Computed values

| Compound | Symmetry | Case | Theory | Remark | Result |
|---|---|---|---|---|---|
| BaSrMg2Co2Ga4 | P4/mmm | - | PBEsol | - | electronic density of states near the Fermi level (within about 0.4 eV) 0.553 states/eV per atom |
| monoclinic Ag6P2TeS7 | Pm | - | r2SCAN | - | calculated density 4.965 g/cm^3; ⟨dNN⟩ 2.261 Å; lattice parameter a 6.499 Å; length of lattice vector b 7.668 Å; unit-cell edge length c 7.123 Å; lattice parameter β (conventional cell) 90.80 ° |
| monoclinic Al2InBP4 | Pm | neutral indium antisite on the boron site (In_{B}), relative to the pure elements, supercell of 32 atoms | PET-OMat-S (machine-learned potential) | - | energy of formation -1.4 eV |
| tetragonal Pd3CaSr2Sb4 | P-4m2 | neutral vacant antimony site (Va_{Sb}) (site 1 of 3), 30-atom supercell | r²SCAN+SOC | - | electronic density of states near the Fermi level (within about 0.4 eV) 0.428 states/eV per atom |
| hexagonal AlIn2N3 | P6_3mc | neutral vacant aluminum site (Va_{Al}), relative to the pure elements, supercell of 48 atoms | HSE06 | doubtful: it includes the strain energy of another functional's geometry | energy of formation 8.1 eV |
| monoclinic NiHf2Ge2 | C2/m | - | MACE-MPA-0 (machine-learned potential) | - | Voigt–Reuss–Hill shear modulus 77.58 GPa; isotropic Young's modulus in the Voigt–Reuss–Hill (VRH) scheme 198.3 GPa; Voigt-Reuss-Hill Poisson ratio ν_VRH 0.278; polycrystalline longitudinal elastic wave velocity vl 4.753 km/s; shear sound speed (polycrystalline) 2.636 km/s; elastic-constant Debye temperature TD 342.1 K |
| hexagonal Ag7Au4 | P-6m2 | gold-site platinum (Pt_{Au}) (11-fold site), 1 in every 16 substituted | HSE06 | - | electronic density of states near the Fermi level (within about 0.4 eV) 0.249 states/eV per atom |
| Rb2CuAuCl6 | I4/mmm | (100) surface, 14.0 Å film | HSE06 | - | E_vac − E_VBM 6.6 eV |